Calculated properties

Calculations on orthorhombic NbRu₃P₂ (Pmc2₁) with r2SCAN yield a real part of the dielectric function at 633 nm of 12 and an ε″(633 nm) of 32.

With r²SCAN+rVV10, we obtain for 2H-NbTe2 (P63/mmc) a real part of the dielectric function at 633 nm of 15 and an ε″(633 nm) of 8.3.

With r2SCAN, we obtain for orthorhombic Y₂PtCu₃ (Pmm2) a real part of the dielectric function at 633 nm of -7.5 and an ε″(633 nm) of 9.9.

Calculations on rhombohedral Hf₂Fe₃Ir (R3̄m) with r2SCAN yield a real part of the dielectric function at 633 nm of -1.5 and an ε″(633 nm) of 32.

With r2SCAN, we obtain for hexagonal CaPtSn (P6̄2m) a real part of the dielectric function at 633 nm of -1.3 and an ε″(633 nm) of 16.

Calculations on orthorhombic LaYPdPt (Amm2) with r2SCAN yield a real part of the dielectric function at 633 nm of 4.2 and an ε″(633 nm) of 15.

Calculations on orthorhombic Ag₂AuTe₃ (Immm) with r2SCAN yield a real part of the dielectric function at 633 nm of -6.1 and an ε″(633 nm) of 3.1.

With r2SCAN, we obtain for La2Cu7Al (P-4m2) a real part of the dielectric function at 633 nm of -10 and an ε″(633 nm) of 13.

Calculations on Ta3C2 (R-3m) with r2SCAN yield a real part of the dielectric function at 633 nm of 0.95 and an ε″(633 nm) of 24.

With r2SCAN, we obtain for orthorhombic CaPt₅Sn₂ (Immm) a real part of the dielectric function at 633 nm of -4.9 and an ε″(633 nm) of 26.

With r2SCAN, we obtain for CaPd2Al2 (P4/nmm) a real part of the dielectric function at 633 nm of -13 and an ε″(633 nm) of 8.5.

With r2SCAN, we obtain for rhombohedral YRh₂Ga (R3̄m) a real part of the dielectric function at 633 nm of -4.8 and an ε″(633 nm) of 25.